Sr3Ge2O7 in I4/mmm, tetragonal, +3% uniaxial strain along [110], other dimensions held
functional: rigid-ion Morse (force field)
total energy per atom referenced to zero strain: 9.544 meV/atom
uniaxial stress (+ tensile, − compressive): 7.921 GPa

orthorhombic SiSe2, +1.5% biaxial strain in the (001) plane
functional: rev-vdW-DF2
total energy per atom referenced to zero strain: 0.653 meV/atom
average in-plane stress (tensile positive): 0.349 GPa

Y3Cu4Ge4 in Immm, +3% uniaxial strain along [001]
functional: r²SCAN
total energy per atom referenced to zero strain: 8.863 meV/atom
uniaxial stress (+ tensile, − compressive): 5.232 GPa

PtAuAg2 in R-3m, rhombohedral, -1.2% uniaxial strain along [0001]
functional: EAM (force field)
total energy per atom referenced to zero strain: 0.972 meV/atom
uniaxial stress (+ tensile, − compressive): -1.639 GPa

beta1-Cu3Al, +1.5% biaxial strain in the (110) plane, other dimensions held
functional: EAM (force field)
total energy per atom referenced to zero strain: 6.939 meV/atom
average in-plane stress (tensile positive): 5.863 GPa

TiMnCo6 in P4/mmm, +1.5% biaxial strain in the (001) plane
functional: PET-OMat-S (machine-learned potential)
total energy per atom referenced to zero strain: 4.303 meV/atom
average in-plane stress (tensile positive): 3.532 GPa

elpasolite Cs2NaYBr6, -0.8% biaxial strain in the (001) plane
functional: PBEsol
total energy per atom referenced to zero strain: 0.714 meV/atom
average in-plane stress (tensile positive): -0.354 GPa

Hf3Br2Cl4 in P3m1, trigonal, -2.25% biaxial strain in the (0001) plane, other dimensions held
functional: r2SCAN+D3(BJ)
remark: doubtful: two programs disagree under rev-vdW-DF2
total energy per atom referenced to zero strain: 14.46 meV/atom

delafossite PtCoO2, +3% uniaxial strain along [0001], other dimensions held
functional: PET-OMAD-S (machine-learned potential)
total energy per atom referenced to zero strain: 16.58 meV/atom
uniaxial stress (+ tensile, − compressive): 17.05 GPa

In2Ga2P3Sb in Cm, monoclinic, +3% biaxial strain in the (010) plane
functional: r²SCAN
total energy per atom referenced to zero strain: 17.94 meV/atom
average in-plane stress (tensile positive): 3.724 GPa

wurtzite InAs in P63mc, hexagonal, +1.6% biaxial strain in the (10-10) plane, other dimensions held
functional: LDA
total energy per atom referenced to zero strain: 5.742 meV/atom
average in-plane stress (tensile positive): 2.083 GPa

β-HgS, +1.2% uniaxial strain along [110]
functional: SevenNet-l3i5 (machine-learned potential)
total energy per atom referenced to zero strain: 0.471 meV/atom
uniaxial stress (+ tensile, − compressive): 0.467 GPa